Calculated properties

TiO₂(101) [I4₁/amd] on an IrO₂(100) substrate by r²SCAN+rVV10 (remark: it rests on a soft mode; an idealized interface; this method failed its lab check) => ion-relaxed inverse interfacial capacitance C_i⁻¹ -0.2 m²/F, relaxed-ion EOT penalty -0.1 Å
AlN(101̄0) on a NiSi(011) substrate by r²SCAN+rVV10 (remark: an idealized interface; this method failed its lab check) => ion-relaxed inverse interfacial capacitance C_i⁻¹ -0.6 m²/F, relaxed-ion EOT penalty -0.2 Å
CaF₂(111) on a phosphorene substrate by r²SCAN+rVV10 (remark: an idealized interface; this method failed its lab check) => ion-relaxed inverse interfacial capacitance C_i⁻¹ 3.8 m²/F, relaxed-ion EOT penalty 1.3 Å
LaOF(001) on a HfN(100) substrate by r²SCAN+rVV10 (remark: an idealized interface; this method failed its lab check) => ion-relaxed inverse interfacial capacitance C_i⁻¹ -0.1 m²/F, relaxed-ion EOT penalty 0.0 Å
rhombohedral LaAlO₃(101̄4) (distorted by relaxation) on an Al(110) substrate by r²SCAN+rVV10 (remark: an idealized interface; this method failed its lab check) => ion-relaxed inverse interfacial capacitance C_i⁻¹ 0.4 m²/F, relaxed-ion EOT penalty 0.1 Å
trigonal SiO₂(101̄0) on a Mo(110) substrate by r²SCAN+rVV10 (remark: an idealized interface; this method failed its lab check) => ion-relaxed inverse interfacial capacitance C_i⁻¹ -2.5 m²/F, relaxed-ion EOT penalty -0.9 Å
hexagonal Si₃N₄(101̄0) on an Al(110) substrate, which rearranged by r²SCAN+rVV10 (remark: an idealized interface; this method failed its lab check) => ion-relaxed inverse interfacial capacitance C_i⁻¹ 0.2 m²/F, relaxed-ion EOT penalty 0.1 Å
P42/mnm MgF2(101) on Fm-3m Ir(111) by r²SCAN+rVV10 (remark: an idealized interface; this method failed its lab check) => ion-relaxed inverse interfacial capacitance C_i⁻¹ -2.4 m²/F, relaxed-ion EOT penalty -0.8 Å
CaF₂(110) on a Rh(110) substrate by r²SCAN+rVV10 (remark: an idealized interface; this method failed its lab check) => ion-relaxed inverse interfacial capacitance C_i⁻¹ 0.7 m²/F, relaxed-ion EOT penalty 0.2 Å
c-BN(110) on an Al(110) substrate by r²SCAN+rVV10 (remark: an idealized interface; this method failed its lab check) => ion-relaxed inverse interfacial capacitance C_i⁻¹ -2.2 m²/F, relaxed-ion EOT penalty -0.8 Å
PbZrO₃(001) (distorted by relaxation) on a WC(101̄0) substrate by r²SCAN+rVV10 (remark: it rests on a soft mode; an idealized interface; this method failed its lab check) => ion-relaxed inverse interfacial capacitance C_i⁻¹ 0.5 m²/F, relaxed-ion EOT penalty 0.2 Å
SrTiO₃(100) (distorted by relaxation) on a SrRuO₃(010) substrate by r²SCAN+rVV10 (remark: it rests on a soft mode; an idealized interface; this method failed its lab check) => ion-relaxed inverse interfacial capacitance C_i⁻¹ 1.7 m²/F, relaxed-ion EOT penalty 0.6 Å
P63/mmc BN(0001) on Fm-3m TaN(100), which rearranged by r²SCAN+rVV10 (remark: an idealized interface; this method failed its lab check) => ion-relaxed inverse interfacial capacitance C_i⁻¹ -6.9 m²/F, relaxed-ion EOT penalty -2.4 Å
tetragonal HfO₂(001) (distorted by relaxation) on a ZrN(100) substrate by r²SCAN+rVV10 (remark: an idealized interface; this method failed its lab check) => ion-relaxed inverse interfacial capacitance C_i⁻¹ 0.2 m²/F, relaxed-ion EOT penalty 0.1 Å
P63mc AlN(10-10) on P42/mnm RuO2(110) by r²SCAN+rVV10 (remark: an idealized interface; this method failed its lab check) => ion-relaxed inverse interfacial capacitance C_i⁻¹ 0.0 m²/F, relaxed-ion EOT penalty 0.0 Å
Mg(OH)₂(0001) on a single-layer WS₂ substrate by r²SCAN+rVV10 (remark: an idealized interface; this method failed its lab check) => ion-relaxed inverse interfacial capacitance C_i⁻¹ 7.2 m²/F, relaxed-ion EOT penalty 2.5 Å
Pca21 HfO2(100) on Fm-3m TaN(100) by r²SCAN+rVV10 (remark: an idealized interface; this method failed its lab check) => ion-relaxed inverse interfacial capacitance C_i⁻¹ 0.4 m²/F, relaxed-ion EOT penalty 0.1 Å
hexagonal Si₃N₄(101̄0) on a Ti(0001) substrate, which rearranged by r²SCAN+rVV10 (remark: an idealized interface; this method failed its lab check) => ion-relaxed inverse interfacial capacitance C_i⁻¹ -1.1 m²/F, relaxed-ion EOT penalty -0.4 Å
YAlO₃(001) on a RuO₂(100) substrate by r²SCAN+rVV10 (remark: an idealized interface; this method failed its lab check) => ion-relaxed inverse interfacial capacitance C_i⁻¹ 1.0 m²/F, relaxed-ion EOT penalty 0.4 Å
cubic C(111) on a bcc W(111) substrate by r²SCAN+rVV10 (remark: an idealized interface; this method failed its lab check) => ion-relaxed inverse interfacial capacitance C_i⁻¹ -5.3 m²/F, relaxed-ion EOT penalty -1.8 Å
BaZrO₃(100) on a Ti(101̄0) substrate by r²SCAN+rVV10 (remark: it rests on a soft mode; an idealized interface; this method failed its lab check) => ion-relaxed inverse interfacial capacitance C_i⁻¹ -0.4 m²/F, relaxed-ion EOT penalty -0.1 Å
C2/c Y2SiO5(20-1) on Fm-3m CoSi2(111) by r²SCAN+rVV10 (remark: an idealized interface; this method failed its lab check) => ion-relaxed inverse interfacial capacitance C_i⁻¹ 0.1 m²/F, relaxed-ion EOT penalty 0.0 Å
Pmc21 AlGaN2(010) on Fm-3m TiC(100) by r²SCAN+rVV10 (remark: an idealized interface; this method failed its lab check) => ion-relaxed inverse interfacial capacitance C_i⁻¹ -0.5 m²/F, relaxed-ion EOT penalty -0.2 Å
cubic LaAlO₃(110) on a WSi₂(001) substrate, which rearranged by r²SCAN+rVV10 (remark: an idealized interface; this method failed its lab check) => ion-relaxed inverse interfacial capacitance C_i⁻¹ 1.2 m²/F, relaxed-ion EOT penalty 0.4 Å